TiSi (Pnma), 0.2 at.% excess Ti
functional: RPBE + dilute-defect thermodynamics
remark: the same calculation in r2SCAN missed its lab check on diffusion in compounds; a lower path may exist
effective activation energy for diffusion along a via the Si antisite-vacancy pair at 300 °C (formation + migration): 12.76 eV
effective activation energy for diffusion along a via the Ti antisite-vacancy pair at 300 °C (formation + migration): 2.74 eV

one Mo atom on a perfect GaSe monolayer without a substrate
functional: HSE06+rVV10 on r2SCAN+rVV10 geometries
remark: the same calculation in r2SCAN+rVV10 missed its lab check
maximum binding energy over all sites, relative to the free atom (positive = bound): 3.00 eV

OH-terminated m-HfO2(-111) (terminal OH: 2.3 nm⁻², bridging OH: 2.3 nm⁻²), C atom (bonded to 2 H, C and Al; C-C 1.54 Å, C-Al 1.98 Å) of intact adsorbed AlEt3, at a coverage of 0.76/nm²
functional: r2SCAN ΔSCF on r2SCAN+rVV10 geometries
remark: not checked against measurements; a bond of the surface opens
carbon 1s core-electron binding energy shift (ΔCEBE) from C bonded to 2 H, C and Al in an isolated Al(C₂H₅)₃ molecule: -1.36 eV
initial-state part of the C 1s shift (relative to C bonded to 2 H, C and Al in gaseous AlEt3): -0.41 eV
final-state (screening) part of the C 1s shift (relative to C bonded to 2 H, C and Al in gaseous AlEt3): -0.95 eV

cubic Cu (No. 225), step edge parallel to [011] between (100) terraces, non-reconstructed (11 -1 1) vicinal slab, 1 ML step height, 13.9 Å terrace width
functional: DFT-PBEsol
remark: such dipoles came out smaller than the few measured ones
step-edge dipole p_step per unit cell along the step (positive if the work function drops): 0.036 D

Ge(100)-(2×1), with one OH and one H on each dimer, and every OH on the same side of the row, band of the Si-O stretch of O bonded to Ge and Si (mixed with the Ge-O stretch of O bonded to Ge and Si; one mode per cell) at the reacting site after the step O-H* + SiMe3(NMe2) → O-SiMe3* + HNMe2, 1.3 nm² cell
functional: DFT-PBEsol
remark: not checked against measurements; the product may have lower forms
IR band intensity per simulation cell (electric field along the surface normal): 160 km/mol

amorphous-phase Ga2O3, O atom (bonded to 3 Ga; 3.23 Å from the defect) at interstitial H (charge +1; as a hydroxyl; nearest metals Ga at 2.2 Å, Ga at 2.3 Å, Ga at 2.6 Å, Ga at 2.9 Å and Ga at 2.9 Å)
functional: HSE06 on r2SCAN geometries
remark: such values missed their lab check; a learned potential made the glass; includes a lasting rearrangement of the glass
¹⁷O NMR quadrupolar coupling parameter C_Q: 6.39 MHz

IrF6(a) → IrF5(a) + F(a) on the Ir(111) surface with a preadsorbed fluorine density of 9.7 atoms/nm², periodic surface cell of 1.03 square nanometres
functional: RPBE//rev-vdW-DF2
reaction barrier measured from the adsorbed reactant: 0.72 eV
ETS − E(gas-phase reactant): 0.11 eV
transition-state destabilisation relative to the clean surface, both energies referenced to the gas (positive = less stable): 0.84 eV

cubic InP (No. 216), (111) intrinsic stacking fault, εzz = +3% (z ∥ plane normal), enthalpy at the corresponding fixed σzz
functional: LDA on r2SCAN geometries
potential energy offset for electrons across the fault, cation-face side minus anion-face side: 0.011 eV

La/Mo co-doped tetragonal ZrO2 (P42/nmc) with 6.25% La and 3.12% Mo on the cation sites, relaxed lattice parameters and positions (zero stress), one Zr29La2MoO64 SQS, no configurational averaging
functional: DFT-PBEsol
remark: not checked against measurements
shortest lattice parameter of the pseudocubic cell: 5.111 Å
bpc (apc ≤ bpc ≤ cpc): 5.111 Å
long-axis lattice parameter of the pseudocubic cell: 5.203 Å

MoSi2 (I4/mmm), C11b structure, in compression along [110], other stresses relaxed
functional: DFT-PBEsol
remark: not checked against measurements; in r2SCAN an instability sets in before the peak
ideal compressive strength σc (first local maximum in true stress): 90.1 GPa
compressive engineering strain at peak stress: 17.2 %

β-Si3N4 (No. 176), carbon dopant on a silicon site complexed with a carbon dopant on a nitrogen site, charge +3, on the N site with 3 Si at 1.73 to 1.74 Å, atom: N with 1 C at 1.32 Å and 2 Si at 1.78 to 1.95 Å, 1.3 Å from the defect
functional: HSE06 ΔSCF on r2SCAN geometries
remark: such values missed their lab check
ΔEB(N 1s) relative to the same site in the perfect lattice: 3.67 eV
N 1s BE shift referenced to the mean over N sites in the pristine host: 3.77 eV

a-SiO2 (4.1 OH/nm²), reaction O-H* + HfCp(NMe2)3 → O-Hf(C5H5)(NMe2)2* + HNMe2 (HfCp(NMe2)3 = (cyclopentadienyl)tris(dimethylamido)hafnium) at a full inhibitor layer of butanoic acid (bound by nPrCOOH + OH* → C4H7O2* + H2O; 3.4 per nm²), less one molecule per cell,, 1.45 nm² periodic slab model
functional: r2SCAN+rVV10
remark: not checked against measurements; from a constrained structure, not a true saddle; one patch of a glass that a learned potential made; the slab has a lower form
apparent barrier (transition state vs. separated reactants): -1.44 eV
ETS(inhibited) − ETS(uninhibited), each at its best site: 0.15 eV

GaAs, interstitial lithium atom, lowest-energy configuration for each charge state
functional: DD-r2SCAN
isotropic elastic dipole in charge state +1 with the Fermi level at the VBM (positive for lattice expansion): 4.3 eV

amorphous In-Ga-Zn oxide (In:Ga:Zn = 2:2:1), Zn atom (bonded to 4 O at 1.89 to 2.22 Å), defect-free, quenched sample 2
functional: LAK on r2SCAN geometries
remark: such values missed their lab check; a learned potential made the glass
⁶⁷Zn C_Q: 23.8 MHz

reactant complex of the gas-phase reaction CoCp(CO)2 + Si(OH)(NH2)3 → Co(OSi(NH2)3)(CO)2 + CpH, singlet; second reactant: a molecular model of a silanol on nitride; surface modeled: silicon nitride
functional: PBE0-D3(BJ)//ωB97X-D3(BJ)
remark: not checked against measurements
enthalpy relative to the separated reactants at 298 K: -26.0 kJ mol⁻¹

isolated Ar⁰–Rh⁰ atom pair, most stable electronic state found, E = 0 for the dissociated atoms
functional: scalar-relativistic LDA
remark: not checked against measurements
interaction energy ΔE_int at 0.25 Å: 8583.4 eV
interaction energy ΔE_int at 0.3 Å: 5701.8 eV
interaction energy ΔE_int at 0.35 Å: 3935.9 eV
interaction energy ΔE_int at 0.4 Å: 2733.2 eV
interaction energy ΔE_int at 0.45 Å: 1959.4 eV
interaction energy ΔE_int at 0.5 Å: 1443.7 eV

interstitial H near the interface of Si3N4 on Si(001), 2.1 Å into the Si from interface 1, bonded to 1 Si at charge +1, bonded to 1 Si at charge -1
functional: DFT-HSE06
remark: one site in one model; one charge is only metastable; this method missed its lab check
E(0/-1) − EV, with EV of Si: 1.31 eV
distance of the (0/-1) trap level below EC of Si: -0.19 eV
(0/-1) charge transition level above the a-Si3N4 VBM: 2.83 eV
EC − Et (0/-1, a-Si3N4): 1.61 eV

tungsten substituting for gallium together with added fluorine near the amorphous Al2O3/amorphous InGaZnO4 interface, distance from interface 1 into the amorphous InGaZnO4: 2.4 Å
functional: DFT-r2SCAN
remark: one site in one model; includes a wider rearrangement of the stack; not checked against measurements
E_bind (> 0 if bound) relative to interstitial F 6.3 Å into amorphous InGaZnO4, EF at VBM (a-InGaZnO4): 0.87 eV
binding energy versus interstitial F 6.3 Å into amorphous InGaZnO4, positive if bound, EF at the center of the a-InGaZnO4 band gap: 1.65 eV
fluorine binding energy with respect to interstitial F 6.3 Å into amorphous InGaZnO4 (positive = bound), Fermi level at the conduction-band minimum of amorphous InGaZnO4: 1.65 eV

Cu(hfac)2 adsorbed on Al-terminated θ-CuAl2(001) precovered with 0.5 hfac per nm², 1.83 nm² cell, hfac: hexafluoroacetylacetonate
functional: r2SCAN+rVV10//rev-vdW-DF2
remark: the same calculation in rev-vdW-DF2 missed its lab check on clean surfaces; an adsorbed state may be short-lived; it may split as it lands
adsorption energy E_ads (negative = bound): -6.39 eV
change in E_ads with respect to the pristine surface (positive = less strongly bound): 0.11 eV

*BH2Cl → *BH2 + *Cl over Mo(321)
functional: harmonic transition-state theory on r2SCAN+rVV10//rev-vdW-DF2
remark: the same calculation in rev-vdW-DF2 missed its lab check on barriers
200 °C forward rate constant, log10(k/s⁻¹): 12.7
300 °C forward rate constant, log10(k/s⁻¹): 12.7
400 °C forward rate constant, log10(k/s⁻¹): 12.8
log10(k_rev/s⁻¹) at 300 °C, per site at unit coverages: -2.6
log₁₀ of the surface reaction probability per collision from the gas phase at 300 °C: 0.0

otherwise clean Si(001)-(2×1) with one Ge substituent in the nearest equivalent top site unbonded to the site, reaction PH2* → PH* + H* (decomposition of an adsorbed fragment; the group's H moves to a surface Si atom that is two bonds from its site, and its P atom bonds to a surface Ge atom that is two bonds from its site) at the two atoms of one dimer (Si-PH2 and Si-H), 2.36 nm² simulation cell
functional: rev-vdW-DF2//r2SCAN+rVV10
remark: r2SCAN+rVV10 missed its lab check on barriers; a bare dimer is flat rather than buckled in some state; a spin crossing wasn't calculated
reaction barrier: 0.98 eV

bare Ru(0001), (cyclopentadienyl)tris(dimethylamido)hafnium adsorbed on a full inhibitor layer of 1-hexyne (bound by BuCCH → C6H9* + ½ H2; 6.3 per nm²), less one molecule per cell,, 1.57 nm² cell
functional: optB88-vdW//r2SCAN+rVV10
remark: not checked against measurements
E_ads of the molecule (negative = bound): -0.78 eV

the gas-phase dissociative electron attachment e⁻ + CuCp(PF3) → CuCp + PF3⁻
functional: r2SCAN-D4//ωB97X-D3(BJ)
remark: not checked against measurements
0 K thermochemical threshold energy: 2.56 eV

rutile SnO2, gallium dopant on a tin site, charge 0, spin 1/2, about C2v symmetry, nucleus: Sn with 6 O at 2.05 to 2.08 Å, 4.19 Å from the atom with the most spin, mean of 4 alike
functional: r2SCAN on HSE06 geometries
net spin within the atom's Voronoi cell: -0.001 electrons

gas-phase formation of SiH3SiHCl2 and HCl from SiHCl3 and SiH4 by silylation
functional: CCSD(T)//ωB97X-D3(BJ)
remark: not checked against measurements
ΔH_rxn at 298 K: 96.0 kJ mol⁻¹

reactant complex of the gas-phase reaction Si(CH3)3(N(CH3)2) + HOSiH2OSiH2OH → Si(CH3)3(OSiH2OSiH2OH) + HN(CH3)2, singlet; second reactant: a molecular model of a pair of neighbouring silanols; surface modeled: silica
functional: r2SCAN-D4//ωB97X-D3(BJ)
remark: not checked against measurements
enthalpy relative to the separated reactants at 298 K: -53.0 kJ mol⁻¹

interstitial H in amorphous In-Zn-O with an In/Zn atomic ratio of 1/5, 150-atom model no. 6, EF = E_CBM, chemical potential from ½H2
functional: DD-PBE0
remark: a learned potential made the glass; the activation energy is too high, to judge by measurements; the highest saddle's energy is only estimated
combined formation (lowest) and long-range migration energy, E_f + Eb, in the +1 charge state: 0.31 eV

reaction Zn(NCO)2(g) + e⁻ → Zn(NCO)⁺(g) + NCO⁻(g) + e⁻
functional: CCSD(T)//ωB97X-D3(BJ)
remark: not checked against measurements
0 K thermochemical threshold energy: 9.88 eV

amorphous ternary oxide containing gallium and zinc in a mole ratio of 1 to 2, O atom (neighbours Ga at 1.84 Å (which has 4 O), Zn at 1.87 Å (4 O), Zn at 1.99 Å (4 O); 2.63 Å from the defect) at an O vacancy (charge +2; the missing O was bonded to 1 Ga and 2 Zn; nearest metals Zn at 2.1 Å, Ga at 2.5 Å, Zn at 2.5 Å, Ga at 2.6 Å and Ga at 3.7 Å)
functional: LAK on r2SCAN geometries
remark: such values missed their lab check; a learned potential made the glass
¹⁷O NMR quadrupolar coupling parameter C_Q: 5.08 MHz
η (EFG): 0.42

wurtzite GaN (P63mc), vacancy of Ga next to a vacancy of N, net spin 2 μB at charge +2 and 1 μB at charge +1
functional: DD-r2SCAN
offset ΔQ of the potential energy curve minima for charge states +2 and +1: 1.82 amu^½ Å
maximum displacement of any atom between the q = +2 and q = +1 geometries: 0.14 Å

cubic C (No. 227), substitutional gadolinium, -1 charge state, 1 × 10²⁰ defects per cm³, excluding phonon scattering by free carriers
functional: HSE06 (partly with r2SCAN force constants) + T-matrix and Boltzmann transport
remark: the same calculation in r2SCAN missed its lab check on dopants that give free carriers; from a small supercell, whose images affect the defect strongly
lattice thermal conductivity κL at 300 K in the mass-only approximation for defect scattering: 536 W/(m·K)
lattice thermal conductivity at 300 K with defect scattering from force-constant changes only: 537 W/(m·K)

Ag (Fm-3m), Zn on Ag's site
functional: LAK + defect scattering theory
dρ_0/dc (c → 0): 0.842 μΩ cm per at.%